Calculated properties

GaN, silicon replacing gallium next to iron replacing gallium, charge +1, spin 5/2, about C1 symmetry, nucleus: Ga with 4 N at 1.94 to 1.96 Å, 3.18 Å from the atom with the most spin
functional: r²SCAN on HSE06 geometries
remark: the isotropic part lacks core polarization; in a test radical the isotropic part was over 25% off the all-electron value
⁶⁹Ga isotropic hyperfine coupling: 7.07 MHz
b(⁶⁹Ga) (axial hf term, A∥ = a + 2b): 1.14 MHz